AgC4N3 (Ima2, #46); r2SCAN+rVV10 (remark: no self-trapped carrier was found); stabilisation energy of the self-trapped hole relative to the delocalised hole 0.00 eV
Cd4BeS5 (cadmium beryllium sulfide) (I-4, #82); DFT-r2SCAN (remark: no self-trapped carrier was found); stabilisation energy of the self-trapped hole relative to the delocalised hole 0.00 eV
Mg2ZnO3 (magnesium zinc oxide) (Immm, #71); DFT-r2SCAN; stabilisation energy of the self-trapped hole relative to the delocalised hole 0.41 eV; depth of the hole polaron level 1.08 eV; O-centered hole polaron level depth 0.00 eV